interstitial C at the asymmetric 40.5° grain boundary (5 -14 3)/(-5 -13 6) (Σ23) in bcc Mo, site ranked 2 of 82 from the most stable by a learned potential, 0.66 solute atoms per nm² by RPBE (remark: not checked against measurements) -> segregation energy vs. lowest-energy bulk site in Mo (E_seg < 0: bound) -2.18 eV